α-cristobalite SiO2(101) surface with 4.9 single silanol groups per nm², band of the bend of CH bonded to two C and Ru (mixed with the C-C stretch of CH bonded to two C and Ru; the 4th highest in wavenumber of 5 such; 2 modes per cell) at the reacting site before the step O-Ru(C5H5)* + HCOOH → O-Ru(O2CH)* + CpH (earlier: RuCp2 binds at O-H and loses Cp as CpH), 1.6 nm² surface cell by PBEsol (remark: not checked against measurements) -> IIR per cell (E ⊥ surface) 4.6 km/mol